DFT results

| crystal | symmetry | theory | result |
|---|---|---|---|
| CaPt4Sc3 | P4/mmm | DFT (r2SCAN) | Sc 3d orbital occupancy per atom 1.8; E_F-referenced center of mass of the occupied Sc 3d partial DOS -2.96 eV; Pt 5d orbital occupancy per atom 9.1; E_F-referenced center of mass of the occupied Pt 5d partial DOS -3.58 eV |
| NiO4Se | Cmcm | GW (G₀W₀@r2SCAN) | calculated band-gap energy 4.5 eV |
| Cs6H4S | Cmcm | r2SCAN+rVV10 | mean net atomic charge of Cs from Bader analysis 0.75 e; mean net atomic charge of H from Bader analysis -0.76 e; mean net atomic charge of S from Bader analysis -1.47 e |
| CaIn4LaPd2 | Amm2 | DFT (r2SCAN) | mean net atomic charge of Ca from Bader analysis 1.38 e; mean net atomic charge of La from Bader analysis 1.43 e; mean net atomic charge of Pd from Bader analysis -1.13 e; mean net atomic charge of In from Bader analysis -0.14 e |